La2Cu3Ga4Sn (P-4m2) | DFT-r2SCAN | mean atoms-in-molecules (AIM) basin volume for La 22.4 Å3 | mean atoms-in-molecules (AIM) basin volume for Cu 16.9 Å3 | mean atoms-in-molecules (AIM) basin volume for Ga 18.6 Å3 | mean atoms-in-molecules (AIM) basin volume for Sn 24.4 Å3